Computed values

Crystal & Space group & Theory & Result \\
\hline
Li18Th9As17Se & R3m, no. 160 & r²SCAN & lattice constant a 12.88 Å; lattice constant c 20.99 Å \\
PdCuSn4 & Fmmm, no. 69 & BEEF-vdW & density of states within about 0.4 eV of the Fermi level 0.423 states/eV per atom \\